a lone Ru adatom on two epitaxial Mo monolayers strained to the in-plane lattice of the underlying Ta(110) was studied in RPBE (remark: the same calculation in r2SCAN+rVV10 missed its lab check on metal adatoms; the added element's arrangement is assumed), where its adsorption energy from the free atom (negative if bound) equals -5.512 eV.